First-principles data

We ran hybrid DFT (HSE06) on the nitrogen–nitrogen complex (N_C–N_i) in 4H-SiC (polytype 4H, quasicubic (k) C lattice site, defect charge +1, total spin 1/2, point group ≈ Cs) and found that its combined contribution of all carbon atoms to the net spin magnetisation is 0.80 electrons, its combined contribution of all nitrogen atoms to the net spin magnetisation is 0.08 electrons and its combined contribution of all silicon atoms to the net spin magnetisation is 0.12 electrons.